| compound | symmetry | theory | calculated least direct gap [eV] |
|---|---|---|---|
| MgGaSe2Br | P3m1 | HSE06 | 1.98 |